Simulation summary

bare TiN(100), Zr atom (in C9H17N2Zr; bonded to 2 N and 5 C, and to N of the surface) of the adsorbed product of the step ZrCp(NMe2)3 → Zr(C5H5)(NMe2)2* + NMe2*, coverage 0.86 per nm²; r2SCAN on r2SCAN+rVV10 geometries (remark: the program warned about the relaxation's electronic state; the product may have lower forms); Bader atomic charge q(Zr) in the electronic ground state: 1.96 e; Bader charge on Zr in the core-hole state, including the charge of the hole: 1.59 e; change in adsorbate Bader electron population from the ground state to the core-hole state (overestimates electron transfer): 1.22
bare Ru(0001), N atom (in C8H24N4Ta; bonded to 2 C and Ta; N-C 1.44 to 1.46 Å, N-Ta 2.05 Å) of reacted Ta(NMe2)5 (split into C8H24N4Ta (on Ru) and C2H6N (on Ru)), coverage 0.99 per nm²; RPBE ΔSCF on r2SCAN+rVV10 geometries (remark: not checked against measurements; other products may be lower); core-level N 1s binding-energy shift (relative to N bonded to 2 C and Ta in gaseous Ta(NMe2)5, a mean over 5 such atoms, after adding the adsorbate-free surface's work function): 0.05 eV